First-principles data

| crystal | case | functional | remark | segregation energy from an interstitial site in bulk NiSi2 (negative if bound) (most stable site) [eV] |
|---|---|---|---|---|
| interstitial H at the Σ3 (111)[1-10] symmetric tilt grain boundary in fluorite NiSi2 | one solute atom per 0.88 nm² | DFT-r2SCAN | not checked against measurements | -1.59 |